Calculated properties

compound & space group & system & method & calculated Eg [eV] \\
\hline
BaYCuSe₃ & Cmcm, no. 63 & ε_biax = -2% in the (001) plane & HSE06 & 1.70 \\
Pb₄GeSn₃ & Amm2, no. 38 & ε_biax = -2.4% in the (010) plane & HSE06 & 0.00 \\